DFT results

An O atom (bonded to 2 Ga and 1 Zn; 2.73 Å from the defect) at interstitial H (charge -1; as H on metal; nearest metals Ga at 1.5 Å, Ga at 2.5 Å, Ga at 2.6 Å, Zn at 3.2 Å and Ga at 3.4 Å) in amorphous InGaZnO4 of low density (5.53 g/cm³) was studied in HSE06 on r2SCAN geometries (remark: such values missed their lab check; a learned potential made the glass; usually not the lowest form at this charge; includes a lasting rearrangement of the glass), where its ¹⁷O quadrupolar coupling constant C_Q equals 5.46 MHz.
Within rev-vdW-DF2, MoCl₄* dissociation to MoCl₃* + Cl* on C₂H₅/Mo(110) with 3.6 C₂H₅ species/nm² (supercell area of 1.12 nm²) (remark: further bonds break past the saddle) is found to have a stretched Mo-Cl bond length in the TS geometry (bond breaking) of 2.81 Å, a ν‡ (magnitude of the imaginary frequency, fixed slab) of 94 1/cm, a total net Bader charge of the adsorbed species in the TS geometry of -1.79 e and a ZPE(TS) − ZPE(reactant state) of -0.01 eV.
Within transition-state theory on HSE06-D3(BJ)//r2SCAN+rVV10, the reaction Ru(tmm)(CO)3 → Ru(tmm)(CO)2* + CO (Ru(tmm)(CO)3 = tricarbonyl(trimethylenemethane)ruthenium) at a full inhibitor layer of trimethoxy(propyl)silane (bound by Si(nPr)(OMe)3 + H* → SiC5H13O2* + CH4O; 2.8 per nm²) on amorphous SiO₂ with 4.1×10¹⁴ OH/cm² (in-plane cell area 1.45 nm², pressure of the gas 10 Pa) (remark: not checked against measurements; a structure isn't fully relaxed; from a constrained structure, not a true saddle; one patch of a glass that a learned potential made; the slab has a lower form; with estimated vibrations) is found to have a lg(k/s⁻¹) for the reaction starting from the adsorbed state, 250 °C of -53.2.
Within RPBE//rev-vdW-DF2, the reaction Ru(dmbd)* + O* → Ru(CH3C(CH)C(CH2)CH3)* + OH* on Ru(0001) (dmbd: 2,3-dimethylbutadiene) is found to have an activation barrier with respect to the separately adsorbed reactants of 1.65 eV.
HfCl₄ adsorbed on β-Si₃N₄(0001) bearing 6.0 Si–H bonds and 6.0 NH groups per nm² (not dissociated, surface concentration 0.67E14 cm-2) was studied in r2SCAN+rVV10, where its shortest Hf-H bond length between adsorbate and surface equals 2.27 Å, its shortest H-bond distance r(H···Cl), surface N-H donor equals 2.56 Å and its largest change in d(Hf–Cl) from the free to the adsorbed molecule equals 0.051 Å.
The reaction RuEt(CO)2* + H2 → RuH(CO)2* + C2H6 (with further changes of bonds) on Si(100)-(2×1), with one H on each dimer atom, carrying the product of Si-H* + RuCpEt(CO)2 → Si-RuEt(CO)2* + CpH (surface cell area 1.18 nm²) was studied in optB88-vdW//r2SCAN+rVV10 (remark: not checked against measurements; a lower path may exist; includes a rearrangement of the surface), where its activation energy E_a referenced to the adsorbed state equals 0.82 eV.
The reaction O-H* + Hf(OtBu)4 → O-Hf(OtBu)3* + tBuOH (first ligand exchange) on hydroxylated monoclinic HfO2(-111), with 2.3 terminal OH and 2.3 bridging OH per nm² (1.31 nm² cell) was studied in r2SCAN+rVV10 (remark: crowded by its periodic images), where its TS distance between the H and O atoms that become bonded equals 1.23 Å, its TS distance between the Hf and O atoms that become bonded equals 2.29 Å, its transition-state interatomic distance of the O–H bond broken in the reaction equals 1.22 Å, its transition-state interatomic distance of the Hf–O bond broken in the reaction equals 2.12 Å and its lower bound on the TS imaginary frequency equals 911 1/cm.